Computed values

[DFT-LDA] monoclinic scandium orthotantalate (P21, no. 4), (100)-plane biaxial strain: +4.5%, cell clamped out of plane (remark: doubtful): me* = 2.37 m_e
[GGA-PBE] orthorhombic LuKSeTe (Pmm2, no. 25): me* = 0.41 m_e
[r²SCAN+D4] trigonal ordered K1.5Na0.5TeO3 (P-3, no. 147), ε_biax = -2.4% in the (0001) plane: me* = 1.17 m_e
[GGA-PBEsol] monoclinic Ga4SiO8 (C2/m, no. 12), pressurized to 1.5 GPa: me* = 0.30 m_e
[GGA-PBE] rhombohedral LiSbTi2S6 (R3, no. 146), +1.5% uniaxial deformation along [0001], cell otherwise fixed: me* = 1.10 m_e
[rev-vdW-DF2] monoclinic manganese thiophosphate (C2/m, no. 12), -0.75% strain applied along the [010] axis: me* = 1.87 m_e
[GGA-PBE] GeSiO4 (P21), -1.5% biaxial strain in the (001) plane: me* = 0.58 m_e
[GGA-PBE] monoclinic ordered In0.25Ga0.5Al0.25P (Pm, no. 6), -2% strain applied along the [001] axis (remark: doubtful): me* = 0.20 m_e